Calculations on TaNbAu2(010) (No. 35) (slab thickness = 4.2 Å) with PBEsol yield a density of states within about 0.2 eV of the Fermi energy of 0.684 states/eV per atom.

With HSE06, we obtain for Ca6CuPd2Au3 (No. 65) a formation energy from the elements of -0.6 eV per atom.

With PBEsol+DMFT, we obtain for TiTaCr (No. 74) a calculated electronic band gap of 0.0 eV.

Calculations on Ca5Ge3 (No. 140) with r2SCAN yield an a of 7.692 angstrom and a lattice parameter c of 14.80 angstrom. Measurements on it find a = 7.74, c = 14.66 Å (Cr5B3 type, single crystal).

Calculations on AgCu8(10-11) (No. 148) (slab thickness = 7.6 Å) with MS-B86bl (remark: doubtful: it includes the strain energy of another functional's geometry) yield a specific surface energy of 1.7 J/m^2.

Calculations on CsMgKTe2 (No. 12) with HSE06 yield a calculated electronic band gap of 2.3 eV.

With r2SCAN+SOC, we obtain for a Sn-for-Sb substitution in Sc2SbSe (No. 62) (1-in-8 replacement) a density of states within about 0.4 eV of the Fermi energy of 0.478 states/eV per atom.

With r2SCAN, we obtain for a neutral Ne interstitial defect in Mg3Pt3In2 (No. 193) (32-atom supercell, referenced to the pure elements) a defect formation energy of 1.5 eV.